First-principles data

[SevenNet-l3i5 (machine-learned potential)] Mn4Fe2Pd2CoNi3 (I4mm): highest zone-center phonon frequency of the computed cell = 406.7 1/cm, formation energy referenced to the P4mm phases of Mn₂FePdNi₂ and Mn₂FePdCo₂ = -7.828 meV per atom